one H adatom on bare c-TaN(100) (distorted) by r²SCAN+rVV10 (remark: this method missed its lab check on barriers; the slab's magnetism may be an artefact; a soft, vacancy-free slab, unlike the real crystal) -> adatom migration barrier for hopping in the most favourable direction 0.716 eV
amorphous In-Ga-Zn oxide (In:Ga:Zn = 1:4:1), O atom (bonded to 1 In and 2 Ga; 3.29 Å from the defect) at an O vacancy holding one H (charge -1; as H on metal; the missing O was bonded to 2 Ga and 1 Zn; nearest metals Ga at 1.5 Å, Ga at 1.5 Å, Zn at 2.1 Å, Zn at 3.5 Å and Zn at 3.6 Å) by LAK on r²SCAN geometries (remark: such values missed their lab check; a learned potential made the glass; metals trap two of the electrons, and in HSE06 such forms are almost never as stable as charge +1) -> electric quadrupole coupling constant C_Q of the O-17 nucleus 5.32 MHz
Ir in Fm-3m, cleavage through a sheet of S on Ir sites in the (111) plane, 3.91 S per nm² or 1 per 4 primitive cells of the plane, neutral cell, cut between atomic planes 2.22 Å apart by PBEsol on rescaled r²SCAN geometries (remark: the same calculation in r2SCAN missed its lab check) -> segregation energy per S atom from the bulk to the relaxed fracture surface (negative for an embrittler) -2.21 eV, change in relaxed work of separation ΔW_sep/W_sep,0 relative to the pure crystal -26.2 %
one H₂O added to a-Ga-Zn-O (Ga:Zn = 5:1), either as a molecule or as 2 OH, charge 0, as a whole molecule, with O bonded to Ga at 1.96 Å by r2SCAN meta-GGA (remark: a learned potential made the glass) -> highest harmonic LVM wavenumber of the defect in a rigid host 3648 cm⁻¹, net Bader charge of that oxygen atom -1.28 e
alpha-aluminium oxide in R-3c, Nb_Al, charge 0, spin 1, about C3 symmetry, nucleus: Nb with 6 O at 2.04 to 2.13 Å, part of the defect and with the most spin by HSE06 hybrid DFT -> net spin within the atom's Voronoi cell 1.508 electrons, atomic s spin population ρ_s (PAW sphere) 0.010 electrons, l = 1 component of the spin population in the atom's PAW sphere 0.013 electrons, d-orbital spin population in the atom's PAW sphere 1.506 electrons
CH3N(CH)CH2CH(CH3)O* + O* → CH3N(C)CH2CH(CH3)O* + OH* step on the (111) surface of Ni by rev-vdW-DF2 (remark: not checked against measurements) -> Δ_rE for separately adsorbed species -0.57 eV
amorphous Y2O3, one triplet O2 molecule by r²SCAN+rVV10 (remark: not checked against measurements; a learned potential made the glass; the search can miss sites where the gas takes an electron or reacts; for the intact gas, which may also react with the glass; may be too low, as a cell with no path isn't counted; in some cells the gas reacts beyond the saddle, or the gas is partly an ion, which semilocal DFT favours, or some of the gas's spin passes to the glass, or a lower path may be missing, or counted from a lower form of the glass, or the top is approximate, as no saddle converged, or one of the path's saddles is unconfirmed, so the barrier may be too low, or the barrier is only a lower bound for its path) -> median diffusion activation energy E_D (3 cells, maximum along the most favourable pathway through the glass, measured from the most stable site) 2.09 eV, ZPE-corrected diffusion barrier (highest point on the lowest-barrier path through the glass, relative to the most stable site, median of 3 cells) 2.11 eV
ruthenium monoaluminide (RuAl) in Pm-3m, Ti_Al-O_i pair, CsCl-type structure, 108-site supercell by PBEsol on rescaled r²SCAN geometries (remark: not checked against measurements; only an order of magnitude, with no vibrational entropy) -> log₁₀ K_pair at 100 °C (dilute-limit equilibrium ratio of pair concentration to the product of isolated-solute concentrations, all per host atom) 5.0, log₁₀ K_pair at 400 °C (dilute-limit equilibrium ratio of pair concentration to the product of isolated-solute concentrations, all per host atom) 3.0